Computed values

Within r2SCAN, rhombohedral BeMg3TeS3 [R3m] is found to have a conduction-band effective mass of 0.37 m_e.